crystal	symmetry	lab value	method	theoretical band gap [eV]
tetragonal CoHf2N2	I4/mmm	-	r²SCAN	0.0
monoclinic Cs2AuTaS4	C2	-	an optimally tuned hybrid with spin-orbit coupling	3.7
KN3	P2/m	-	HSE06	4.9
hexagonal Cs2PoO3	P6_3	-	HSE06	5.0
trigonal AgGaP2Se6	P-31c	AgGaP2Se6 (α, orthorhombic, Pbca): band gap 2.6 eV	HSE06	1.4
cubic Ti3MnC3N	Pm-3m	-	r²SCAN	0.0
K2InIO6	R3	-	PBE	2.0
Cs2BiNpO6	Fm-3m	-	HSE06	2.5
tetragonal MgIn2Po4	I-4	-	HSE06	0.9
monoclinic Li4(PO4)F	Cc	-	HSE06	8.1
UTcRuGa	F-43m	-	PBE	0.0
rhombohedral Rb2Au3	R-3m	-	r²SCAN	0.0
orthorhombic CaTaO2N	Pmc2_1	CaTaO2N (Pnma): optical gap 2.48 eV (powder, 298 K, approximate absorption onset, UV-Vis reflectance)	PBE	1.8
Fe3Si	Pm-3m	Fe3Si (Fm-3m): band gap 0 eV (metallic, no gap)	PBE	0.0
monoclinic La2PtH3O2	C2/m	-	HSE06	0.4
hexagonal CoO2H	P6_3/mmc	-	PBE	0.8
orthorhombic Sr3LaNi2O8	Amm2	-	r²SCAN	0.0
BaSrTiO4	P21	-	HSE06	5.2
cubic Os2ZrSi	Fm-3m	-	r²SCAN	0.7
KAuS	Cmcm	-	DD-r2SCANH with spin-orbit coupling	3.7
tetragonal K2SrWO5	P4mm	-	r²SCAN	2.2
rhombohedral BaCd(CO3)2	R-3	-	r2SCANh	5.2
cubic Ti2OsCu3Al2	Pn-3m	-	PBE	0.0
LuHfIr	P4/nmm	-	PBE	0.0
monoclinic Li2SO4·H2O	P2_1	-	HSE06	7.7
monoclinic PbLu2F8	C2/m	-	HSE06	7.4
Rb2BeP2	Cmc21	-	r2SCAN+rVV10	1.7
tetragonal BaRhSi	P4/nmm	-	r2SCAN+rVV10	0.0
NiCoO2F	P-1	-	r2SCAN+rVV10	1.5
HfTiCoH4	R3m	-	r2SCANh	0.6
hexagonal ThIn	P-62m	-	r²SCAN	0.0
rhombohedral LiLuZnWO6	R3	-	HSE06	4.8